Calculated properties

As measured, Cs3Sb2Br9 (P-3m1) has a band gap of 2.36 eV (trigonal). Cs3Sb2Br9 in P-3m1 was studied in vdW-DF-cx, where its theoretical least direct gap equals 1.81 eV.